We ran r2SCAN meta-GGA on O interstitial near SiO2 on both polar faces of GaN (0.2 Å into the GaN from interface 1, the Ga face, (0001), of GaN against SiO2, bonded to 2 Ga + 1 N at charge +2, bonded to 3 Ga at charge -2) (remark: one site in one model; one charge is only metastable; the same calculation in HSE06 missed its lab check) and found that its Fermi level position above the GaN VBM where the stable charge state changes between +1 and 0 is -0.19 eV.

When a Ga vacancy near the interface of Al2SiO5 on GaN(0001) (3.5 Å into the GaN from interface 1, the Ga face, (0001), of GaN against Al2SiO5) is calculated with TASK (remark: one site in one model; a metastable level in HSE06; the same calculation in HSE06 missed its lab check), the Fermi level position above the GaN VBM where the stable charge state changes between 0 and -1 is 0.98 eV and the Fermi level position above the GaN VBM where the stable charge state changes between -1 and -2 is 1.36 eV.

We ran HISS on a V_O–H complex near the Al2O3/GaN(0001) interface (amorphous Al2O3 on GaN(0001) (Ga face), interface no. 1, 2.7 Å from the interface into the Al2O3) (remark: one site in one model; a metastable level in HSE06; includes a wider rearrangement of the stack; the same calculation in HSE06 missed its lab check) and found that its Fermi level position above the GaN VBM where the stable charge state changes between 0 and -1 is 3.11 eV.

When (V_N + H) near the interface of polar-oriented GaN with overlying Si3N4 (6.0 Å inside GaN from interface 2, Si3N4/GaN on the (000-1) N face) is calculated with HISS (remark: one site in one model; the passivant doesn't stay bonded at the defect; the same calculation in HSE06 missed its lab check), the Fermi level position above the GaN VBM where the stable charge state changes between +2 and 0 is 2.65 eV.

We ran HISS on an N vacancy near the interface of pseudomorphic Al0.5Ga0.5N on GaN(0001) (4.1 Å into the Al0.5Ga0.5N from interface 2, the N face, (000-1), of GaN against Al0.5Ga0.5N, at a site bonded to 2 Al + 2 Ga) (remark: one site in one model; the same calculation in HSE06 missed its lab check) and found that its Fermi level position above the GaN VBM where the stable charge state changes between +3 and +1 is 0.79 eV, its Fermi level position above the GaN VBM where the stable charge state changes between +1 and 0 is 3.59 eV and its Fermi level position above the GaN VBM where the stable charge state changes between 0 and -1 is 3.89 eV.